| Crystal | Case | Theory | Remark | Result |
|---|---|---|---|---|
| the reaction Mo(PhMe)2* → Mo(PhMe)* + PhMe* on Mo(110) precovered with 9.1 H per nm² | 1.75 nm² cell | optB88-vdW//rev-vdW-DF2 | the same calculation in rev-vdW-DF2 missed its lab check on clean surfaces' barriers; the path may rise further; any barrier to entering the layer is left out; only an estimate, as no saddle converged | apparent activation energy relative to the gas-phase reactant -0.71 eV |
| the reaction H2O2* → OOH* + H* on Rh(111) precovered with 6.0 Cl per nm² | 1.01 nm² cell | optB88-vdW//rev-vdW-DF2 | the same calculation in rev-vdW-DF2 missed its lab check on clean surfaces' barriers; any barrier to entering the layer is left out | apparent activation energy relative to the gas-phase reactant 0.04 eV |
| adsorbed Si$_{3}$H$_{8}$ → adsorbed SiH$_{3}$SiHSiH$_{3}$ + adsorbed H on Ni/Si-terminated NiSi(111) bearing 1.9 acac ligands per nm² | 1.54 nm² cell, acac: acetylacetonate | r2SCAN+rVV10//rev-vdW-DF2 | the same calculation in rev-vdW-DF2 missed its lab check on clean surfaces' barriers; any barrier to entering the layer is left out; the top lies below the separated reactants or products | apparent activation energy relative to the gas-phase reactant -0.59 eV |
| Ru(CO)$_{5}$* → Ru(CO)$_{4}$* + CO* on RuAl(100) with Al termination and a CO precoverage of 6.2 per nm² | A = 1.61 nm² | RPBE//rev-vdW-DF2 | any barrier to entering the layer is left out; the top lies below the separated reactants or products | apparent activation energy relative to the gas-phase reactant 0.12 eV |
| Ru(acac)2(CO)$_{2}$* → Ru(CH$_{3}$C(O)CHC(CH$_{2}$)O)(acac)(CO)$_{2}$* + H* on Ru(10$\bar{1}$5)/CO (5.9 CO per nm²) | 1.69 nm² cell, acac: acetylacetonate | optB88-vdW//rev-vdW-DF2 | the same calculation in rev-vdW-DF2 missed its lab check on clean surfaces' barriers; any barrier to entering the layer is left out | apparent activation energy relative to the gas-phase reactant -2.10 eV |
| SiH$_{3}$F* → SiH$_{3}$* + F* on Ir(100) | - | optB88-vdW//rev-vdW-DF2 | the same calculation in rev-vdW-DF2 missed its lab check; it probably has a faster way to split; only an estimate, as no saddle converged; a reactant or product has no intact minimum | apparent activation energy relative to the gas-phase reactant -0.22 eV |
| F loss from MoF$_{5}$* to give MoF$_{4}$* and F* on the Si-terminated (110) facet of Mo$_{3}$Si already carrying 14.8 H adatoms per nm² | A = 1.35 nm² | r2SCAN+rVV10//rev-vdW-DF2 | the same calculation in rev-vdW-DF2 missed its lab check on clean surfaces' barriers; the layer rearranges into a higher form than its reference, and a lower one may exist; further bonds break past the saddle | apparent activation energy relative to the gas-phase reactant -2.75 eV; ΔE$_{a}$,app (covered − clean), with gas-phase reference states 0.15 eV |
| reaction Ni(PF$_{3}$)$_{4}$* → Ni(PF$_{3}$)$_{3}$* + PF$_{3}$* on the Al/Ni termination of NiAl(110) precovered by CH$_{3}$CH(CH$_{2}$)CH$_{3}$ at 1.8 per nm² | A = 1.64 nm² | RPBE//rev-vdW-DF2 | only an estimate, as no saddle converged | apparent activation energy relative to the gas-phase reactant 2.63 eV; ΔE$_{a}$,app (covered − clean), with gas-phase reference states 0.98 eV |
| reaction Sc(Me-amd)Cp2* → Sc(cyclo[CCHCHCHCH])(Me-amd)(Cp)* + H* on Al/Sc-terminated Al3Sc(111) precovered with 2.0 (Cp) per nm² | 2.03 nm² cell, Me-amd: N,N'-dimethylacetamidinate | r2SCAN+rVV10//rev-vdW-DF2 | the same calculation in rev-vdW-DF2 missed its lab check on clean surfaces' barriers; any barrier to entering the layer is left out | apparent activation energy relative to the gas-phase reactant 0.32 eV |
| reaction Co(CH$_{2}$CHCH$_{2}$)(CO)$_{3}$* → Co(CH$_{2}$CHCH$_{2}$)(CO)$_{2}$* + CO* on the Co/Si termination of CoSi(100) precovered by CH$_{3}$ at 5.1 per nm² | A = 1.56 nm² | RPBE//rev-vdW-DF2 | - | apparent activation energy relative to the gas-phase reactant 1.36 eV |